Computed values

Formula; Space group; Functional; Remark; Result
monoclinic Al2O3(100) on an orthorhombic MgB4(001) substrate; -; r2SCAN+rVV10 with HSE06 band edges; -; "valence band step from MgB4 to Al2O3 -5.51 eV; conduction band step from MgB4 to Al2O3 0.457 eV"
P3121 GaPO4(10-12) on P3221 SiO2(10-11), fit 2; -; r2SCAN+rVV10; -; d_min (film–substrate) 1.65 Å
orthorhombic Nb2B3(010) on a cubic PbSe(110) substrate; -; r2SCAN+rVV10; -; "d_min (film–substrate) 2.65 Å; interface dipole Δ 0.138 eV"
trigonal CaMg2N2(10-11) on an orthorhombic Ba2ZnBi2(010) substrate; -; r2SCAN+rVV10 with HSE06 band edges; -; "valence band step from Ba2ZnBi2 to CaMg2N2 -1.75 eV; conduction band step from Ba2ZnBi2 to CaMg2N2 1.53 eV"
hexagonal YB2(10-11)/tetragonal AlInAs2(112) [zincblende (110)]; -; r2SCAN+rVV10 with HSE06 band edges; this method failed a lab check: a barrier's change between two metals on one substrate; "Schottky barrier height for electrons 0.607 eV; Schottky barrier height for holes 0.791 eV"
hexagonal Mg(10-10)/tetragonal FeF2(110), fit 3; -; r2SCAN+rVV10 with HSE06 band edges; this method failed a lab check: a barrier's change between two metals on one substrate; "Schottky barrier height for electrons 1.61 eV; Schottky barrier height for holes 2.10 eV"
β-Al0.25Ga1.75O3/β-Al0.5In0.25Ga1.25O3 heterostructure, coherently strained to (001)-oriented β-Al0.25Ga1.75O3; -; a dielectric-dependent hybrid with spin–orbit coupling; -; "conduction band step from β-Al0.25Ga1.75O3 to β-Al0.5In0.25Ga1.25O3 -0.0175 eV; computed band gap of β-Al0.25Ga1.75O3 5.30 eV; computed band gap of β-Al0.5In0.25Ga1.25O3 5.20 eV"
Li2PtAl; F-43m; DFT (r2SCAN); -; K_0 92 GPa
AlSc on amorphous SiO2; -; DFT (r2SCAN); a learned potential made the glass; "effective work function 3.58 eV; vacuum WF of the gate electrode with the dielectric removed 3.05 eV; work of separation W_sep without relaxation 2.64 J/m^2"
I41/amd LuPO4(110) on P-31m BaSb2O6(11-20); -; r2SCAN+rVV10; -; "W_sep 1.16 J/m^2; d_min (film–substrate) 2.04 Å; interface dipole Δ 1.46 eV"
amorphous SiO2/HfO2 interface modified by an oxide layer of 50 at.% Al and 50 at.% Dy on a cation basis; -; DFT (r2SCAN); a learned potential made the glass; "ΔV_T -0.203 V; change in thickness on adding the layer 2.23 Å; energy relative to the crystalline oxide, normalised per cation 0.156 eV"
Im-3m Na(110) on I-42d CuAlS2(110); -; r2SCAN+rVV10 with HSE06 band edges; this method failed a lab check: a barrier's change between two metals on one substrate; "Schottky barrier height for electrons 1.21 eV; Schottky barrier height for holes 1.93 eV"